Computed values

Task: estimate the HLE16 result for C3FN in P21/m (at 3 GPa) (remark: doubtful).
Answer: CBM effective mass 1.98 m_e

Task: estimate the PBEsol result for In7AlP8 in Amm2.
Answer: CBM effective mass 0.07 m_e

Task: estimate the r²SCAN+D3(BJ) result for strontium bismuth oxide (SrBi2O4) in C2/m, No. 12 (at 3 gigapascals).
Answer: CBM effective mass 0.44 m_e

Task: estimate the HSE06+D3(BJ) result for C8H12O4 in P-1, No. 2 (at 2 gigapascals).
Answer: CBM effective mass 3.95 m_e

Task: estimate the rev-vdW-DF2 result for BI3 (boron triiodide) in P63/m, No. 176 (remark: doubtful: two programs disagree under rev-vdW-DF2).
Answer: CBM effective mass 1.54 m_e

Q: What does HSE06 give for TlNaCsPO4 in I-4, No. 82?
A: The CBM effective mass is 1.89 m_e.

Task: estimate the PBEsol result for LaLiCdAs2 in P3m1 (+1.5% biaxial strain in the (0001) plane) (remark: doubtful).
Answer: CBM effective mass 0.19 m_e

Q: What does HSE06+D3(BJ) give for C4H4TlI3N2 in P-1, No. 2 (remark: doubtful)?
A: The CBM effective mass is 1.75 m_e.

Task: estimate the HISS result for RbCl (rubidium chloride) in R3m, No. 160.
Answer: CBM effective mass 0.44 m_e
Experimentally, RbCl (rock salt, Fm-3m) has an electron mass of 1.04 m_e (polaron mass).

Q: What does MS-PBEl give for Ne (neon) in Fm-3m, No. 225?
A: The CBM effective mass is 0.78 m_e.
In experiments on Ne (solid, Fm-3m), the electron mass is 0.5 m_e (from Wannier series of CH3I impurity, impurity exciton spectra).

Q: What does SCC-DFTB+LJ (tight binding) give for C10H6S2 in P-1, No. 2 (at 0.5 gigapascals) (remark: doubtful)?
A: The CBM effective mass is 6.02 m_e.

Q: What does rSCAN give for BiSO in I4/mmm?
A: The CBM effective mass is 0.34 m_e.

Task: estimate the r2SCAN result for calcium bismuth thallium sulfide (Ca2BiTlS5) in Cmc21, No. 36 (at 6 gigapascals).
Answer: CBM effective mass 0.18 m_e

Task: estimate the PBEsol result for double perovskite YNaCs2Br6 (-0.8% (001) biaxial strain).
Answer: CBM effective mass 1.15 m_e

Q: What does HSE06 give for LiB3S5 in P1, No. 1?
A: The CBM effective mass is 1.20 m_e.

Task: estimate the WC result for barium tin oxide (BaSn3O4) in P-62c, No. 190.
Answer: CBM effective mass 0.44 m_e

Task: estimate the optB88-vdW result for TiZrGe2O8 in I-4, No. 82 (-1.2% (001) biaxial strain) (remark: doubtful).
Answer: CBM effective mass 6.57 m_e

Task: estimate the WC result for mercury lead telluride (Hg3PbTe4) in P-43m, No. 215.
Answer: CBM effective mass 0.19 m_e

Q: What does PBEsol+SOC give for magnesium cadmium zinc oxide (MgCdZn2O4) in Cmmm, No. 65?
A: The CBM effective mass is 0.18 m_e.

Task: estimate the r2SCAN result for Sr2CaNAs in P4/mmm.
Answer: CBM effective mass 0.17 m_e

Q: What does MS-PBEl give for Pb3Sn3Se5Te in P4mm, No. 99?
A: The CBM effective mass is 0.39 m_e.

Q: What does r2SCAN give for RbKNaP in P63mc?
A: The CBM effective mass is 0.17 m_e.

Task: estimate the r2SCAN result for high-temperature barium metasilicate (-1.2% (100) biaxial strain).
Answer: CBM effective mass 0.43 m_e

Task: estimate the HSE06 result for PbLi2GeSe4 in I-42m, No. 121.
Answer: CBM effective mass 0.33 m_e